Simulation summary

Task: estimate the r²SCAN+rVV10 result for wurtzite AlN with Er on 41.7% of the cation sites (stress-free, one quasi-random Al28Er20N48 cell, uniform polarization reversal through the layered hexagonal structure) (remark: not checked against measurements).
Answer: polarisation switching barrier 155.6 meV per formula unit, relative energy of the reversed state (initial state = 0, dopants not redistributed) -7.9 meV per formula unit and P_s = ΔP/2 along the c axis 101.0 μC/cm2

Q: What does r²SCAN give for Gd–Ce co-doped polar o-phase HfO2 (Pca2_1) with Gd on 6.25% and Ce on 3.12% of cation sites, compensated by vacancies on 1.56% of O sites (σ = 0, one Hf29Gd2CeO63 SQS supercell, coherent polarization reversal with polar/spacer layer exchange) (remark: not checked against measurements; another path to the same state is lower)?
A: The polarisation switching barrier is 64.4 meV per formula unit.

Q: What does PBEsol give for HfO2 in the polar orthorhombic Pca2_1 phase (stress-free, lowest unconstrained path found for polarization reversal in 32 formula units) (remark: not checked against measurements)?
A: The polarisation switching barrier is 60.0 meV per formula unit.

Q: What does r²SCAN give for ZrO2:(La,Nb) in the polar Pca2₁ phase, on 6.25% and 6.25% of cation sites respectively (fully relaxed, one Zr28La2Nb2O64 SQS, uniform shift-across (SA) switching path through Pbcm, O passing through the cation planes) (remark: not checked against measurements)?
A: The polarisation switching barrier is 127.3 meV per formula unit, the relative energy of the reversed state (initial state = 0, dopants not redistributed) is 1.8 meV per formula unit and the P_s = ΔP/2 along the c axis is 69.2 μC/cm2.